We ran HSE06@PBE on RbNaHI in #99 (under uniaxial strain of +1% in the [001] direction) and found that its calculated Eg (direct) is 4.594 eV. When Li6CSe in P-6m2 is calculated with PBE (remark: without LO-TO splitting), the highest-frequency Γ mode without LO–TO splitting is 532 1/cm.